First-principles data

r2SCAN run on monoclinic Cs2MgPbSSe3 in Cm finished: mean atomic volume = 33 Å³ per atom
HISS+SOC run on tetragonal LiSbSr in P4/nmm finished: bulk modulus = 36 GPa
PBEsol run on KAuH3 in I4/mmm (remark: doubtful) finished: electron band mass = 0.18 m_0
PBEsol run on monoclinic CaO4Rb2Sn in P2/m finished: bulk modulus = 82 GPa
MACE-MPA-0 (machine-learned potential) run on HfTi2Au2NiAl3 in Amm2 (remark: without LO-TO splitting) finished: maximum zone-center phonon frequency (no LO-TO splitting) = 329 cm⁻¹
PBEsol+SOC run on hexagonal AsC2SeZr4 in P-6m2 finished: DOS near EF (about ±0.2 eV) = 0.394 states/eV per atom
PET-OMat-S (machine-learned potential) run on tetragonal In5Mg2Ni4Sn in P-42m finished: heat of formation = -0.1 eV per atom
PET-OMat-S (machine-learned potential) run on rhombohedral CoO2Pt in R-3m, under biaxial strain of -1.5% in the (10-10) plane (remark: without LO-TO splitting) finished: maximum zone-center phonon frequency (no LO-TO splitting) = 728 cm⁻¹ [lab value: unstrained CoO2Pt (delafossite, R-3m): highest zone-centre phonon = 728 cm⁻¹ (A1g, highest of Raman-active modes only, Raman scattering)]